gas-phase reaction Hf(CH3)2Cp2 + Si(OH)(OSiH3)3 → Hf(CH3)Cp2(OH) + Si(CH3)(OSiH3)3, second reactant: a molecular model of a lone silanol; surface modeled: silica by transition-state theory with Eckart tunneling on ωB97M-V//ωB97X-D3(BJ) (remark: not checked against measurements) -> log10 rate constant (cm3 molecule-1 s-1, 100 °C, high-P limit) -27.0, log10 rate constant (cm3 molecule-1 s-1, 200 °C, high-P limit) -25.4, log10 rate constant (cm3 molecule-1 s-1, 300 °C, high-P limit) -24.3, log10 rate constant (cm3 molecule-1 s-1, 400 °C, high-P limit) -23.5
reactant complex of the gas-phase oxidative addition Ir(MeCp) + NH3 → IrH(MeCp)(NH2), triplet by ωB97M-V//ωB97X-D3(BJ) (remark: not checked against measurements; strong spin-orbit coupling is left out) -> enthalpy at 298 K with respect to the infinitely separated reactants -155.9 kJ mol⁻¹
Si$_{32}$P$_4$O$_{74}$ model of phosphosilicate glass with one phosphorus atom per eight silicon atoms, one Ne atom, at one cell's bottleneck, in a ring of 9 Si, 1 P and 10 O atoms, centred 2.21 Å from the nearest atom of the undisturbed glass, closest contact Ne to O 2.49 Å, at the transition state by r²SCAN+rVV10 (remark: the glass is a bond-switching model) -> Ne Bader charge -0.03 e, maximum displacement d$_{max}$ of any glass atom 0.29 Å, strain energy of the glass network 0.10 eV
amorphous SiO2 with 4.1 OH per nm², reaction O-H* + O-Hf(NEtMe)3* → (O)2Hf(NEtMe)2* + HNEtMe (later ligand exchange; following O-H* + Hf(NEtMe)4 → O-Hf(NEtMe)3* + HNEtMe; the grafted Hf is bonded to one O of the surface), 1.45 nm² cell by rev-vdW-DF2//r²SCAN+rVV10 (remark: not checked against measurements; may be largely strain; one patch of a glass that a learned potential made) -> energy change of reaction, final state = separated products -0.12 eV, pre-desorption reaction energy (to adsorbed products) -0.65 eV, energy needed to release the adsorbed product into the gas phase 0.53 eV
monoclinic ZrO$_2$(-111), hydroxylated (4.5 bridging OH per nm²), reaction Mo(CO)6 → MoC6O6* (in which its C bonds to the surface's O), 1.33 nm² cell by optB88-vdW//r²SCAN+rVV10 (remark: not checked against measurements) -> adsorbed-product state energy with respect to the isolated reactants -0.44 eV
interstitial H in the Pd(100) subsurface, 1.6 H atoms/nm², most stable site up to 2.15 Å deep by rev-vdW-DF2 -> smallest of the three hydrogen vibration frequencies in the rigid-lattice approximation 746 cm-1, frequency ν of the second stiffest of the three localized H modes with the host held fixed 926 cm-1, largest of the three hydrogen vibration frequencies in the rigid-lattice approximation 1126 cm-1
hexagonal BN, B-site Co by DD-RSH-CAM -> minimum Co–N interatomic distance in charge state +1 1.88 Å, off-center displacement of Co (charge state +1) 1.13 Å, minimum Co–N interatomic distance in charge state 0 1.80 Å, off-center displacement of Co (charge state 0) 0.99 Å, minimum Co–N interatomic distance in charge state -1 1.87 Å, off-center displacement of Co (charge state -1) 1.12 Å
pristine (010) facet of Pnma NiSi (smallest lattice constant b), Cl atom (in Cl3Ti; bonded to Ti, and to Si of the surface; one of 2 alike) of reacted TiCl4 (split into Cl3Ti (on Ni and Si) and Cl (on Si)), coverage 0.89 per nm² by r²SCAN on r²SCAN+rVV10 geometries (remark: the thin slab distorts; the surface is metastable, as it has a lower form; other products may be lower) -> Bader effective charge of chlorine in the ground state -0.72 e, net Bader charge of the core-ionized chlorine atom, core-hole charge included -0.09 e, ΔN$_{Bader}$ of the adsorbate (core-hole state minus ground state, overestimates charge transfer) 0.56, initial-state Cl 2p3/2 CLS range over like atoms (max − min) 0.17 eV